DFT results

[HSE06-D3(BJ)//r²SCAN+rVV10] α-cristobalite SiO2(101) with 4.9 single silanols per nm², reaction O-GeF3* + H2O → O-GeF2(OH)* + HF (co-reactant's ligand exchange; following O-H* + GeF4 → O-GeF3* + HF; the grafted Ge is bonded to one O of the surface), 1.63 nm² cell (remark: not checked against measurements): adsorption energy before reaction (negative if bound) = -0.68 eV, reaction energy (from the separated reactants to the separated products) = -0.07 eV, reaction energy (from the separated reactants to the adsorbed products, before desorption) = -0.72 eV, desorption energy of the gaseous product = 0.65 eV
[r²SCAN+rVV10] Ge(110), with one H on each top Ge atom, etch step (*Ge)(*GeH)2GeH + NF2(g) → (*Ge)(*GeH)2Ge• + NHF2(g) (NF2• taking H), 1.36 nm² cell (remark: not checked against measurements): adsorption energy before reaction (negative if bound) = -0.13 eV, reaction energy (from the separated reactants to the separated products) = -0.08 eV, reaction energy (from the separated reactants to the adsorbed products, before desorption) = -0.33 eV, desorption energy of the gaseous product = 0.25 eV